First-principles data

According to rev-vdW-DF2, fcc elemental barium has an E$_{form}$ of 0.02 eV/atom.
According to r2SCAN+rVV10, trigonal SnIn$_2$Se (space group P$\bar{3}$m1, No. 164) has an incompressibility of 36 GPa.
At the RPBE level, a (102)-oriented tetragonal Ga$_2$NiCo surface (space group P4/mmm, No. 123) shows a ΔE_H (RPBE) of -0.16 eV, a ΔE_O (RPBE) of 0.44 eV and a difference in energy of adsorption (H minus O) at the GGA-RPBE level of -0.60 eV.
At the HSE06 level, monoclinic PdGdKO$_3$ (space group C2/m, No. 12) shows a computed electronic band gap of 2.42 eV.
According to HSE06, tetragonal In$_2$GeSe (space group I$\bar{4}$2d, No. 122) has a computed electronic band gap of 0.48 eV.
At the r2SCAN+rVV10 level, monoclinic ordered Sb$_2$Te$_{2.5}$Se$_{0.5}$ (space group P2/m, No. 10) shows an exfoliation energy per unit area of 20.1 meV/Å^2.
According to r2SCAN, cubic AlCo$_{10}$B$_3$ (space group Fm$\bar{3}$m, No. 225) has a surface energy of the most stable facet and termination of 2.11 J/m² and a WF of the most easily formed facet in its most stable termination of 4.73 eV.
At the HSE06 level, monoclinic ZnSO$_4$·H$_2$O (space group C2/c, No. 15) shows a computed electronic band gap of 6.71 eV.
According to r2SCAN+rVV10, a (110)-oriented tetragonal Hg$_5$Tl$_2$Te$_8$ surface (space group I$\bar{4}$m2, No. 119) has a γ$_{surf}$ of 0.38 J/m².
According to HSE06, triclinic ordered Hf$_{0.875}$Ti$_{0.125}$O$_2$ (space group P1, No. 1) has a computed electronic band gap of 4.75 eV.
At the r2SCAN level, CoNiSb6 (space group C2/m) shows an average energy of a set of vacancies of 1.15 eV.
At the r2SCAN+rVV10 level, SrTe2 (space group I4/mcm) shows a proportion of the equilibrium crystal habit covered by {001} faces of 0.0 %.
At the r2SCAN+rVV10 level, chalcopyrite cadmium tin diphosphide (space group I$\bar{4}$2d, No. 122) shows a D$_{calc}$ of 4.82 g/cc, a signed distance to the hull of all other phases (positive above) of -31 meV per atom and a cohesive energy of 3.14 eV/atom. When CdSnP2 (I-42d) is measured, the density is 4.86 g/cm³ (chalcopyrite, from lattice constants).
At the r2SCAN level, a S interstitial defect in orthorhombic Ti$_2$HfN$_4$ (space group Cmcm, No. 63) shows a partial atomic volume of a single added S atom of 17.8 Å3 and a net cell magnetic moment change ΔM for one added S atom of 0.00 μB.
At the r2SCAN+rVV10 level, a (021)-oriented triclinic V$_9$NiO$_{15}$ surface (space group P$\bar{1}$, No. 2) shows a work function of 3.92 eV.
At the r2SCAN+rVV10 level, the (023) surface of LaY2Te4 (space group Cmcm) shows a γ$_{surf}$ of 0.59 J/m².
At the HSE06 level, cubic Cs$_2$SiCl$_6$ (space group Fm$\bar{3}$m, No. 225) shows a computed minimum direct band gap of 4.61 eV and a computed E$_g$^SOC of 4.59 eV.
According to r2SCAN+rVV10, interstitial Br in Ta4BTe8 (space group Pbam) has a binding energy (BE) of one additional Br atom of -0.30 eV, a partial atomic volume of a single added Br atom of 82.1 Å3 and a net cell magnetic moment change ΔM for one added Br atom of 0.00 μB.
According to r2SCAN, for its lowest face, orthorhombic NbHfB$_3$ (space group Cmcm, No. 63) has an E$_{surf}$ of 3.05 J/m² and a workfunction ϕ of 4.19 eV.
According to r2SCAN, hexagonal CuErSi (space group P6$_3$/mmc, No. 194) has a lowest formation energy of an A$_B$ + B$_A$ antisite defect pair of 1.05 eV.
According to r2SCAN, tetragonal Au$_3$YLa (space group P4/nmm, No. 129) has a D$_{calc}$ of 11.60 g/cc, a signed distance to the hull of all other phases (positive above) of 48 meV per atom, a cohesive energy of 4.53 eV/atom and a DOS at E$_F$ of 0.59 per eV per atom.
At the r2SCAN level, monoclinic IrErO$_4$ (space group P2$_1$/c, No. 14) shows a D$_{calc}$ of 9.87 g/cc and a signed distance to the hull of all other phases (positive above) of 11 meV per atom.
At the the RPA on parting layers (on PBEsol's orbitals, with r2SCAN+D4's spacing and relaxation) level, rhombohedral AlGeTe (space group R$\bar{3}$m, No. 166) shows an exfoliation energy in the random phase approximation of 12.9 meV/Å^2.
At the r2SCAN level, a (131)-oriented monoclinic Lu$_6$N$_5$ surface (space group C2/m, No. 12) shows a γ$_{surf}$ of 1.29 J/m².
At the HSE06 level, Zr3GeN2 (space group P63/mmc) shows a computed electronic band gap of 0.00 eV.
According to r2SCANh, orthorhombic NiHfGe (space group Pnma, No. 62) has a mean atomic volume of 15.1 A^3/atom.
According to r2SCAN+rVV10, orthorhombic Ba$_2$LaCu$_3$O$_7$ (LaBCO) (space group Pmmm, No. 47) has an incompressibility of 131 GPa.
According to r2SCAN+rVV10, PHSF2 (space group P21/c) has a computed electronic band gap of 4.84 eV.
At the r2SCAN+U level, monoclinic Rb$_2$Ti$_2$O$_5$ (rubidium dititanate) (space group C2/m, No. 12) shows a D$_{calc}$ of 3.84 g/cc and a signed distance to the hull of all other phases (positive above) of -8 meV per atom.
According to r2SCAN, orthorhombic WHfN$_2$ (space group Pnma, No. 62) has a rigidity modulus of 175 GPa and an E of 443 GPa.
According to r2SCAN, a (01$\bar{1}$1)-oriented trigonal Ga$_2$ZnSc$_3$ surface (space group P$\bar{3}$m1, No. 164) has a work function of 3.79 eV.
At the r2SCAN level, a (111)-oriented cubic In$_5$CuSe$_4$S$_4$ surface (space group F$\bar{4}$3m, No. 216) shows a γ$_{surf}$ of 0.47 J/m².